| crystal | symmetry | system | functional | remark | result |
|---|---|---|---|---|---|
| LiAg2In | Fm-3m | lattice parameters set to LiAg2Ge values | DFT (LDA) | - | near-Fermi-level density of states (DOS, window half-width ≈ 0.2 eV) 0.243 states/eV per atom; average vF 13.57 10⁵ m/s |
| NbWO4 | Cmmm | +0.75% strain applied along the [001] axis | DFT-PBE | - | near-Fermi-level density of states (DOS, window half-width ≈ 0.2 eV) 0.504 states/eV per atom; strain energy 0.544 meV atom⁻¹; tension-positive uniaxial stress 2.301 GPa |
| K2ZrWO6 | P4/mmm | at 12 GPa | DFT-r2SCAN | - | near-Fermi-level density of states (DOS, window half-width ≈ 0.2 eV) 0.093 states/eV per atom |
| δ-AuSn | - | +2% strain applied along the [11-20] axis | DFT-PBEsol | - | near-Fermi-level density of states (DOS, window half-width ≈ 0.2 eV) 0.326 states/eV per atom; average vF 11.30 10⁵ m/s; tension-positive uniaxial stress 0.656 GPa |
| Ba2RuTaO6 | Fm-3m | - | vdW-DF-C09 | - | near-Fermi-level density of states (DOS, window half-width ≈ 0.2 eV) 0.394 states/eV per atom; spin polarisation of the electronic states near the Fermi level -57.96 %; highest spin moment of any atom 0.624 μB |
| Pd3Ga2Sn2 | Cm | lattice parameters set to Ni3Ga2Sn2 values | DFT-PBE | - | near-Fermi-level density of states (DOS, window half-width ≈ 0.2 eV) 0.376 states/eV per atom |
| Hf4PdCd | C2/m | -1% strain applied along the [010] axis | DFT-PBE | - | near-Fermi-level density of states (DOS, window half-width ≈ 0.2 eV) 0.496 states/eV per atom; strain energy 0.676 meV atom⁻¹; tension-positive uniaxial stress -1.223 GPa |
| TaVC2 | P-6m2 | +2% uniaxial strain along [0001] | MS2 | - | near-Fermi-level density of states (DOS, window half-width ≈ 0.2 eV) 0.493 states/eV per atom |
| Cu6AlGe | Pmm2 | (100) biaxial strain, ε = +2% | PBE+D3 | - | near-Fermi-level density of states (DOS, window half-width ≈ 0.2 eV) 0.275 states/eV per atom |
| SnMoS2Se2 | Cm | - | DFT (LDA) | doubtful | near-Fermi-level density of states (DOS, window half-width ≈ 0.2 eV) 0.368 states/eV per atom |
| rhombohedral Sb | R-3m | -0.5% uniaxial strain along [11-20] | PBEsol+SOC | doubtful | near-Fermi-level density of states (DOS, window half-width ≈ 0.2 eV) 0.086 states/eV per atom |
| Zr2Ge2TeO | P4mm | at 2.5 GPa | DFT-PBE | doubtful: the average over energy may be far from the value at the Fermi level itself, and can even change the other way | near-Fermi-level density of states (DOS, window half-width ≈ 0.2 eV) 0.166 states/eV per atom |
| tin | Ia-3 | - | DFT-PBE | - | near-Fermi-level density of states (DOS, window half-width ≈ 0.2 eV) 0.288 states/eV per atom |
| Sn6Ge3Si | R3m | - | PBE+SOC | - | near-Fermi-level density of states (DOS, window half-width ≈ 0.2 eV) 0.124 states/eV per atom |
| HfSnSe4 | R-3m | at 6 GPa | DFT-PBEsol | - | near-Fermi-level density of states (DOS, window half-width ≈ 0.2 eV) 0.464 states/eV per atom |
| TlInSe3 | R3m | - | DFT-PBE | doubtful | near-Fermi-level density of states (DOS, window half-width ≈ 0.2 eV) 0.200 states/eV per atom |